| compound | system | functional | net spin on all the Al atoms [electrons] | net spin on all the Ga atoms [electrons] | net spin on all the N atoms [electrons] | net spin on all the O atoms [electrons] |
|---|---|---|---|---|---|---|
| alpha-alumina | Ga_Al-N_O associate, charge 0, spin 1/2, about C1 symmetry | r²SCAN on HSE06 geometries | 0.03 | 0.00 | 0.80 | 0.18 |